Task: estimate the LAK on r2SCAN geometries result for a Zn atom (bonded to 4 O at 1.92 to 2.07 Å) in Ga-Zn-O in the amorphous phase (Ga:Zn at. ratio 1:5) (undefected host, quenched structure no. 6) (remark: such values missed their lab check; a learned potential made the glass).
Answer: nuclear quadrupole coupling constant C_Q of ⁶⁷Zn -17.7 MHz

Q: What does LAK on r2SCAN geometries give for a Zn atom (bonded to 3 O at 1.85 to 1.91 Å) in In-Zn-O in the amorphous phase (In:Zn at. ratio 1:2) (undefected host, quenched structure no. 7) (remark: such values missed their lab check; a learned potential made the glass)?
A: The nuclear quadrupole coupling constant C_Q of ⁶⁷Zn is 56.2 MHz.

Q: What does LAK on r2SCAN geometries give for a Zn atom (bonded to 4 O; 2.66 Å from the defect) at interstitial H (charge -1; as a hydroxyl; nearest metals Ga at 2.3 Å, Zn at 2.4 Å, Zn at 2.6 Å, Zn at 2.7 Å and Zn at 2.9 Å) in Ga-Zn-O in the amorphous phase (Ga:Zn at. ratio 1:1) (remark: such values missed their lab check; a learned potential made the glass; metals trap two of the electrons)?
A: The nuclear quadrupole coupling constant C_Q of ⁶⁷Zn is 31.6 MHz.

Q: What does r2SCAN give for a Zn atom (bonded to 3 O; to 4 O without the defect; 1.82 Å from the defect) at an O vacancy holding one H (charge -1; as H on metal; the missing O was bonded to 2 In and 1 Zn; nearest metals In at 1.7 Å, Zn at 1.8 Å, In at 2.6 Å, Zn at 2.8 Å and In at 3.0 Å) in In-Zn-O in the amorphous phase (In:Zn at. ratio 1:5) (remark: such values missed their lab check; a learned potential made the glass; it may ionize in a larger cell; metals trap two of the electrons, and in HSE06 such forms are almost never as stable as charge +1)?
A: The nuclear quadrupole coupling constant C_Q of ⁶⁷Zn is -13.1 MHz and the ηQ is 0.62.